Calculated properties

r2SCAN with HSE06 band edges predicts that Sb on Y's site in cubic Y2O3 (space group Ia-3) (site 8a at 0 0 0) has a zero-phonon line (ZPL) for electron capture at q = +1 of 2.86 eV, a structural relaxation energy after a defect of charge +1 captures an electron of 1.19 eV, an avg. phonon energy (e⁻ capture at q = +1) of 55 meV, a Huang–Rhys factor S (lower bound, electron capture, q = +1) of 21.5, a classical nonradiative multiphonon (NMP) barrier for electron capture in charge state +1 of 0.58 eV and an emission peak energy for radiative electron capture in charge state +1 of 1.67 eV.
r2SCAN with HSE06 band edges predicts that Mg on the Nd site (Mg_Nd) in NdBi2O4Br (space group No. 123) (under the most favorable growth conditions for the defect) (remark: further charges may be stable) has a charge-state +2 formation energy (E_F at the VB maximum) of 1.06 eV, a charge-state +1 formation energy (E_F at the VB maximum) of 1.56 eV and a charge-state -1 formation energy (E_F at the VB maximum) of 2.75 eV.
r2SCAN with HSE06 band edges gives Nd on La's site in ZrCuSiAs-type LaZnAsO (space group P4/nmm) (in the growth that favours it most) a charge-state 0 formation energy (E_F at the VB maximum) of 0.02 eV.
r2SCAN predicts that Sn4P3(0001) (space group No. 166) (Sn termination above P) has a tensile surface stress τ averaged over in-plane directions of 1.5 N/m.
r2SCAN predicts that BaSr2GaO4F(101) (space group No. 140) (half a plane of O2F termination above Sr, from the bulk band edges) has an electron affinity χ of 0.75 eV.
r2SCAN with HSE06 band edges gives a Li-site vacancy (V_Li) in beta-Li3BN2 (site multiplicity 4, Wyckoff letter e, coordinates 0.25 0.51 0.12) (remark: further charges may be stable) a zero-phonon line (ZPL) for electron capture at q = 0 of 3.80 eV, a structural relaxation energy after a defect of charge 0 captures an electron of 0.69 eV, an avg. phonon energy (e⁻ capture at q = 0) of 89 meV, a Huang–Rhys factor S (lower bound, electron capture, q = 0) of 7.8, a classical nonradiative multiphonon (NMP) barrier for electron capture in charge state 0 of 3.52 eV and an emission peak energy for radiative electron capture in charge state 0 of 3.11 eV.
r2SCAN gives the (100) surface of MgGa2S4 (space group C2/c) (ending in S over half a plane of S, S, Ga, 2 Ga, half a plane of S and 2 S) a γ_surf of 0.30 J m⁻².
HSE06 predicts that ordered Mg0.5Zn0.5F2 (space group No. 12) has a calculated band gap of the monolayer of 7.95 eV.
r2SCAN+rVV10 gives Cr2TiTe4(001) (space group No. 12) (Cr termination above Te and, on the other side, Te termination above Ti) an average surface energy of 0.86 J m⁻² and a mean tensile surface stress τ (in-plane average) of 0.5 N/m.
HSE06 gives Mg on Si's site next to Si on C's site in 4H-SiC (space group P63mc) a metastable trap level E_t − E_v (3+/2+) of 1.23 eV, a metastable trap depth E_c − E_t (3+/2+) of 1.91 eV, a metastable trap level E_t − E_v (2+/1+) of 1.17 eV, a metastable trap depth E_c − E_t (2+/1+) of 1.97 eV, a metastable trap level E_t − E_v (1+/0) of 0.81 eV and a metastable trap depth E_c − E_t (1+/0) of 2.34 eV.
r2SCAN+rVV10 predicts that EuSnP (space group No. 129) has a nearest-neighbour Sn–P distance of 2.49 Å and a nearest-neighbour Eu–P distance of 2.90 Å.
r2SCAN gives ordered Ga0.75Al0.25N(10-1) (space group No. 8) (GaAlN2 termination above Ga2N2 and, on the other side, Ga2N2 termination above GaAlN2) an average surface energy of 1.99 J m⁻², an occupied surface-state level above the bulk VBM of 0.22 eV, an empty surface state depth below E_C of 0.36 eV and a mean tensile surface stress τ (in-plane average) of -1.5 N/m.
r2SCAN gives the (110) surface of Zn2PN3 (space group Cmc21) (ending in half a plane of Zn over N) a γ_surf of 2.05 J m⁻².
r2SCAN predicts that the (100) surface of PrPtAl (space group Pnma) (ending in Pr over Al) has a γ_surf of 1.25 J m⁻².
r2SCAN+rVV10 with HSE06 band edges predicts that Zr on the Sc site (Zr_Sc) in ScInS3 (space group No. 36) (under the most favorable growth conditions for the defect) has a formation energy with the Fermi level at midgap of 0.16 eV.
r2SCAN+rVV10 predicts that the (11-20) surface of Cd4SeS3 (space group R3m) (ending in Cd4SeS3 over Cd4SeS3, from the bulk band edges) has an electron affinity χ of 4.87 eV.